Computed values

According to HSE06, on the structure from r2SCAN, of the electrons alone, at long wavelengths, NaIn(SeO3)2 [Pnma] has a birefringence in HSE06 of 0.094 and a refractive index in HSE06 of 1.756.

At the HSE06, on the structure from r2SCAN, of the electrons alone, at long wavelengths level, TlPaO3 [Pm-3m] shows a birefringence in HSE06 of 0.000 and a refractive index in HSE06 of 2.260.